First-principles data

ordered Ba₀.₅Ca₀.₅AgP [#164] by r2SCAN meta-GGA -> electron band mass 0.68 m_0
LaAg2MnCl8 [P-1] by r²SCAN+U+rVV10 -> electron band mass 5.60 m_0
SrCaHf2O6 [Pmc21] by r2SCAN meta-GGA -> electron band mass 0.86 m_0
ordered Cs₁.₅Rb₀.₅CdCl₄ [#164] by r²SCAN+rVV10 -> electron band mass 0.49 m_0
TlNO3-II [P31] by r2SCAN meta-GGA -> electron band mass 4.00 m_0
HfVSi₂O₇ [#5] by r²SCAN+U -> electron band mass 0.92 m_0
ordered Na₀.₈Li₀.₂Br [#12] by r²SCAN+rVV10 -> electron band mass 0.34 m_0
CsSrAsCl₆ [#149] by r²SCAN+rVV10 -> electron band mass 1.90 m_0
CrIrI₆ [#5] by r²SCAN+U+rVV10 -> electron band mass 2.40 m_0
GaPSe₄ [#112] by r²SCAN+rVV10 -> electron band mass 0.76 m_0
SrPb2MgCl8 [P2/m] by r²SCAN+rVV10 -> electron band mass 0.81 m_0
GaSI [Pca21] by r²SCAN+rVV10 -> electron band mass 0.52 m_0
Ce₂Th₃O₉ [#119] by r²SCAN+U -> electron band mass 1.70 m_0
LiAgMnCl6 [P-31c] by r²SCAN+U -> electron band mass 1.90 m_0
TlAs2O6 [P-31m] by r2SCAN meta-GGA -> electron band mass 0.30 m_0
LiYPtSn [F-43m] by r2SCAN meta-GGA -> electron band mass 0.93 m_0
K₂W₃O₉(TeO₃) [#14] by r2SCAN meta-GGA -> electron band mass 2.60 m_0
K₂SiAs₂ [#72] by r²SCAN+rVV10 -> electron band mass 0.83 m_0
Fr₂PtH₂ [#139] by r²SCAN+rVV10 -> electron band mass 0.35 m_0
NiV₂O₆ [#38] by r²SCAN+U -> electron band mass 2.90 m_0
PuTaO₄ [#13] by r2SCAN meta-GGA -> electron band mass 11.00 m_0
Tl₂AgAlCl₆ [#164] by r²SCAN+rVV10 -> electron band mass 0.71 m_0
Cu₂MgTiSe₄ [#121] by r2SCAN meta-GGA -> electron band mass 1.00 m_0
SnH₅C₂PO₃ [#9] by r²SCAN+rVV10 -> electron band mass 1.30 m_0